tetragonal Pb<sub>8</sub>Te (I4/mmm) by r²SCAN => spectral width of the indefinite-permittivity range 0.00 eV, average interband contribution to Im(ε) in the 800–2500 nm range 60
tetragonal Pd<sub>2</sub>CaGeSi (P4/nmm) by r²SCAN => spectral width of the indefinite-permittivity range 0.00 eV, average interband contribution to Im(ε) in the 800–2500 nm range 40
Zr2Ag3Au2 (Cmmm) by r²SCAN => spectral width of the indefinite-permittivity range 0.00 eV, average interband contribution to Im(ε) in the 800–2500 nm range 45
tetragonal PdNi<sub>4</sub>Sc<sub>5</sub> (P4/mmm) by r²SCAN => spectral width of the indefinite-permittivity range 0.00 eV, average interband contribution to Im(ε) in the 800–2500 nm range 13